DFT results

## V2GaB in P63/mmc
r²SCAN results
electronic DOS in a window of about ±0.2 eV centered on the Fermi energy: 0.343 states/eV per atom
G_VRH: 111.6 GPa
E_VRH: 274.4 GPa
elastic stiffness coefficient c11: 292.6 GPa
elastic stiffness coefficient c12: 103.1 GPa
elastic stiffness coefficient c13: 109.5 GPa

## GeSnC in P2/c
HSE06 results
remark: doubtful: it includes the strain energy of another functional's geometry
energy relative to the I41md ordering: -134.9 meV/atom

## Cr2As in Fm-3m
PBEsol results
remark: not the ground state
ΔH_f: 0.3 eV/atom

## HgAg2SiSe3Te in Cm, +1.5% (010) biaxial strain
HSE06 results
average volume per atom: 28 Å³ per atom

## Sr5Se4Te in I4/m
r²SCAN results
average volume per atom: 32 Å³ per atom

## Au2AgAsTe4 in I-42m
r²SCAN results
calculated VBM–CBM gap: 0.0 eV

## Sn5SiC4 in Cm
PET-MAD-S 1.6 (machine-learned potential) results
average volume per atom: 17 Å³ per atom

## Pt2SnV2Te10 in Cm
HSE06+D3(BJ) results
calculated VBM–CBM gap: 0.0 eV